We ran r²SCAN on Sr$_2$Ca$_4$TeSe$_5$ [C2, No. 5] and found that its wavenumber of the lowest-lying optical phonon at the Brillouin zone centre (negative if imaginary) is 83.75 cm^-1.
We ran DFT-LDA on Zn$_3$CdP$_8$ [P1, No. 1] and found that its calculated band gap is 1.18 eV.
When InGaAlAs$_3$ [Pmm2, No. 25] is calculated with r²SCAN, the wavenumber of the lowest-lying optical phonon at the Brillouin zone centre (negative if imaginary) is 48.25 cm^-1, the Tr(κ$_L$)/3 at 300 K is 19.32 W/(m·K) and the orientation-averaged phonon thermal conductivity at 300 K for isotopically pure material is 19.43 W/(m·K).
When Cd$_2$ZnTe$_3$ [P3m1, No. 156] is calculated with SevenNet-0 (machine-learned potential), the wavenumber of the lowest-lying optical phonon at the Brillouin zone centre (negative if imaginary) is 27.52 cm^-1.
We ran r²SCAN on AgMg$_2$AlO$_4$ [I$\bar{4}$2m, No. 121] and found that its ΔH$_f$ is -2.46 eV atom⁻¹.
When Nb2ZnC [P63/mmc] (+1% biaxial strain in the (10-10) plane) is calculated with HSE, the volume per atom is 14.6 Å3/atom.
When Ba2In3Ge [R-3m] is calculated with r²SCAN, the bulk modulus B$_0$ is 39 GPa.
We ran optPBE-vdW on TeO$_3$ [Pnnm, No. 58] and found that its wavenumber of the lowest-lying optical phonon at the Brillouin zone centre (negative if imaginary) is 70.31 cm^-1.
We ran CHGNet 0.3.0 (machine-learned potential) on TaMo$_4$ [I4/m, No. 87] (+2.4% biaxial strain in the (001) plane) and found that its wavenumber of the lowest-lying optical phonon at the Brillouin zone centre (negative if imaginary) is 50.14 cm^-1.
When Al$_5$As$_3$Sb$_2$ [R3m, No. 160] is calculated with r²SCAN, the reciprocal of the direction-averaged inverse hole effective mass is 0.250 m_e.
We ran PET-OMAD-S (machine-learned potential) on Pt2Mo-type MoNi$_2$ (-4.5% biaxial strain in the (001) plane, other dimensions held) and found that its E$_{strain}$ is 96.97 meV/atom and its ⟨σ$_∥$⟩ (tension positive) is -32.77 GPa.
When SnO2 [Ama2] is calculated with r²SCAN, the wavenumber of the lowest-lying optical phonon at the Brillouin zone centre (negative if imaginary) is 11.51 cm^-1.